Computed values

Formula  Space group  Method  Atomic volume [Å³/atom]
Ti2CO2  Cm  r2SCAN+rVV10  10.9
Ca2C2Te  R-3m  DFT-r2SCAN  23.0
BiNbO3  P21  r2SCAN+rVV10  16.5
CaY3H8  Pm-3m  DFT-r2SCAN  12.0
Mg10Mn9FeGe10O40  R-3m  r2SCAN+U  10.6
AgCuSF6  P-1  r2SCAN+rVV10  13.2
CsFeMoO5  Pnma  DFT-r2SCAN  21.1
HgMoSe2  R3m  r2SCAN+rVV10  22.4